Task: estimate the PBE result for VO2 (vanadium dioxide) [No. 137].
Answer: calculated density 3.21 g/cc, energy relative to competing phases 168 meV per atom, cohesive energy 6.08 eV per atom and DOS(EF) 0.49 per eV per atom
In the lab, VO2 (P21/c) shows a cohesive energy of 5.96 eV per atom (heats of formation). In the lab, VO2 (monoclinic, P21/c) shows a density of 4.65 g/cm³ (X-ray density).

Q: What does HSE06 give for BeCO3 (beryllium carbonate) [No. 40]?
A: The theoretical minimum direct band gap is 8.01 eV.

Q: What does r2SCAN+rVV10 give for antiperovskite CInLa3?
A: The V/N is 28.6 A^3/atom.

Q: What does r2SCAN give for AsCs2O6V [No. 11]?
A: The magnetic moment is 0.00 μB per atom.

Q: What does r2SCAN give for Ni2O6Y [No. 162]?
A: The max. atomic moment is 0.13 μB, the magnetisation μ0M is 0.12 T, the absolute DOS spin polarization at EF is 98 % and the ferromagnetic stabilization energy relative to the lowest competing magnetic order is 17 meV per magnetic atom.

Q: What does PBE give for F7Mn2Na [No. 15]?
A: The formation energy per atom is -2.52 eV per atom.

Task: estimate the PBE result for Os7Si6Ti4 [No. 229].
Answer: formation energy per atom -0.55 eV per atom

Task: estimate the HSE06 result for Br2Pt2S [No. 47].
Answer: theoretical energy gap 1.31 eV

Q: What does r2SCAN give for Hg2Y3 [No. 127]?
A: The magnetic moment is 0.00 μB per atom.

Task: estimate the HSEsol result for CdCsNaTe2 [No. 66].
Answer: V/N 36.4 A^3/atom

Task: estimate the PBE result for AgF3 [Cmmm].
Answer: calculated density 4.23 g/cc, energy relative to competing phases 70 meV per atom, cohesive energy 2.45 eV per atom and DOS(EF) 0.28 per eV per atom

Q: What does PBEsol+DMFT on the frontier bands at 600 K, paramagnetic give for VO(OH) (vanadium oxyhydroxide) [No. 31] (kelvin: 600)?
A: The paramagnetic gap from DMFT on the frontier bands is 1.8 eV, the persistent local magnetic moment along one axis in the paramagnetic state (frontier-band DMFT) is 2 μB and the instantaneous local magnetic moment along one axis from DMFT on the frontier bands is 1.99 μB.